First-principles data

We ran PET-OMat-S (machine-learned potential) on MnAu9Co2 intermetallic (P4/mmm) (remark: without LO-TO splitting) and found that its top zone-centre optical mode is 152 cm^-1. When Ba4NiAu intermetallic (C2/m) is calculated with MACE-MPA-0 (machine-learned potential) (remark: without LO-TO splitting), the top zone-centre optical mode is 105 cm^-1. We ran PET-MAD-S 1.6 (machine-learned potential) on NbYCN (P-6m2) (remark: without LO-TO splitting) and found that its top zone-centre optical mode is 658 cm^-1. When SrKCO3F (P-6m2) (-1% biaxial strain parallel to (0001)) is calculated with DFT-PBEsol (remark: without LO-TO splitting), the top zone-centre optical mode is 1437 cm^-1. When Hg7Se5Te2 (R3m) is calculated with Stillinger-Weber (force field) (remark: without LO-TO splitting), the top zone-centre optical mode is 212 cm^-1. We ran EAM (force field) on CoPt6Pd5 (Cmmm) (remark: without LO-TO splitting) and found that its top zone-centre optical mode is 204 cm^-1. We ran PET-MAD-S 1.6+D3(BJ) (machine-learned potential) on the gold vanadium fluoride AuVF6 (R-3) (remark: without LO-TO splitting) and found that its top zone-centre optical mode is 622 cm^-1. When Na2MgSiSe4 (I-42m) is calculated with PET-OMat-S (machine-learned potential) (remark: without LO-TO splitting), the top zone-centre optical mode is 421 cm^-1. We ran DFT-PBEsol on ZrVCu2Ga4 intermetallic (P4mm) (remark: without LO-TO splitting) and found that its top zone-centre optical mode is 267 cm^-1. We ran MACE-MPA-0 (machine-learned potential) on LaHfNbO6 (P312) (remark: without LO-TO splitting) and found that its top zone-centre optical mode is 684 cm^-1. When Nb2AuAl intermetallic (I4/mmm) is calculated with PET-MAD-S 1.6 (machine-learned potential) (remark: without LO-TO splitting), the top zone-centre optical mode is 311 cm^-1. When a two-dimensional crystal of tin selenide SnSe (strained +6% along both in-plane axes) is calculated with DFT (LDA) (remark: without LO-TO splitting), the top zone-centre optical mode is 213 cm^-1. We ran PET-OMAD-S (machine-learned potential) on Ba4Zn3Al intermetallic (Pmm2) (remark: without LO-TO splitting) and found that its top zone-centre optical mode is 294 cm^-1. We ran vdW-DF2 on Mg6Te5Se (C2/m) (remark: without LO-TO splitting) and found that its top zone-centre optical mode is 267 cm^-1. We ran SevenNet-l3i5 (machine-learned potential) on the barium cadmium tin oxide BaCdSn2O6 (R32) (remark: without LO-TO splitting) and found that its top zone-centre optical mode is 694 cm^-1. When Gd4PtHg2Ga intermetallic (Pmmm) (under uniaxial strain of -2.25% in the [010] direction, other dimensions fixed) is calculated with SevenNet-l3i5 (machine-learned potential) (remark: without LO-TO splitting), the top zone-centre optical mode is 135 cm^-1. When CrCu3 intermetallic (I4/mmm) is calculated with SevenNet-l3i5 (machine-learned potential) (remark: not the ground state; without LO-TO splitting), the top zone-centre optical mode is 222 cm^-1. We ran SevenNet-l3i5 (machine-learned potential) on AlIn4N4Sb (Imm2) (remark: without LO-TO splitting) and found that its top zone-centre optical mode is 573 cm^-1. When Nb6IrCo intermetallic (I4/mmm) is calculated with PET-OMat-S (machine-learned potential) (remark: without LO-TO splitting), the top zone-centre optical mode is 240 cm^-1. We ran DFT-PBEsol on Hf2VW3 intermetallic (P4/mmm) (remark: without LO-TO splitting) and found that its top zone-centre optical mode is 272 cm^-1. When Sn6AuAg2Ni3Pd3 (R3) is calculated with PET-OMat-S (machine-learned potential) (remark: without LO-TO splitting), the top zone-centre optical mode is 230 cm^-1. We ran MACE-MPA-0 (machine-learned potential) on Pb3Nb2HfO9 (P-3m1) (remark: without LO-TO splitting) and found that its top zone-centre optical mode is 642 cm^-1. When the platinum aluminum silicide Pt12AlSi3 (P4/mmm) is calculated with DFT-PBEsol (remark: without LO-TO splitting), the top zone-centre optical mode is 269 cm^-1. We ran MACE-MPA-0 (machine-learned potential) on Ca3NdPd4 (P4/mmm) (remark: without LO-TO splitting) and found that its top zone-centre optical mode is 204 cm^-1.